formula & symmetry & system & theory & remark & result \\
\hline
Ti$_2$Co intermetallic & - & thin (001)-oriented layer, ~10 Å slab cut parallel to the {100} planes of the cubic parent structure & PBEsol+SOC & - & net magnetic moment 0.04 μB/atom \\
tetragonal BiOCl & P4/nmm & sheet, 2 layers & LDA & - & cleavage energy 0.38 J/m2 \\
BeZnTe2 & Cm & In substituting for Zn (site 2 of 2), 1 in 8 & r2SCAN & - & lattice constant a 13.85 Å; lattice constant b 4.170 Å; lattice constant c 7.336 Å; mean distance from the doped site to its 4 nearest neighbours 2.903 Å; change in volume per atom 2.438 % \\
CdZnO2 & Pna21 & (010) surface, 3.4 Å film & r2SCAN+D3(BJ)-ATM & - & ionization energy 6.41 eV \\
PtAuBi$_2$ intermetallic & R$\bar{3}$m & - & HLE17 & - & density of states within about 0.2 eV of the Fermi level 0.441 states/eV per atom; mean Fermi velocity 8.915 10⁵ m/s \\
Pd$_3$Cu$_2$ intermetallic & P4/mmm & (1 0 1) facet, 10.8 Å thin film & HSEsol & doubtful & density of states within about 0.2 eV of the Fermi level 0.427 states/eV per atom \\
Ba$_3$MgFe$_2$O$_9$ (barium magnesium iron oxide) & P$\bar{3}$m1 & - & r2SCAN+rVV10 & - & largest spin moment on one atom 2.355 μB \\
MoRh2 & Pnma & - & PET-OMat-S (machine-learned potential) & - & volume 14.5 Å³/atom \\
SrIrZnO5 & C2/c & Cu substituting for Zn, 1 in 4 & PBEsol & - & density of states within about 0.4 eV of the Fermi level 0.638 states/eV per atom; spin polarisation near the Fermi level 1.12 %; net spin moment of the cell 3.9 μB; largest spin moment on one atom 0.377 μB \\
Ag2H2F5 & Immm & - & r2SCAN & - & volume 13.3 Å³/atom \\
RuRb$_2$Cl$_5$Br (1 0 0) & I4mm & 10.6 Å thin film & r2SCAN & - & largest spin moment on one atom 1.465 μB \\
CuMnBiSe$_3$ (copper manganese bismuth selenide) & P2$_1$/m & (1 0 0) facet, 15.1 Å thin film & HISS & not the ground state & net magnetic moment 0.83 μB/atom \\
Ta$_2$Nb$_4$C$_3$ (tantalum niobium carbide) & Cm & Mo$_{Nb}$ (site 4 of 4), 1 of 12 replaced & optB88-vdW & - & density of states within about 0.4 eV of the Fermi level 0.434 states/eV per atom \\
In$_3$Ga$_2$ScN$_6$ (indium gallium scandium nitride) & Pmm2 & - & r2SCAN & - & volume 14.0 Å³/atom \\
CaP$_4$ (calcium phosphide) & P2$_1$/c & - & HSE06 & - & mean electron effective mass 0.70 m_e \\
Mg$_2$Cu$_3$P (magnesium copper phosphide) & P6$_3$/mmc & (10$\bar{1}$0) facet, 8.6 Å thin film & r2SCAN & - & work function 3.81 eV \\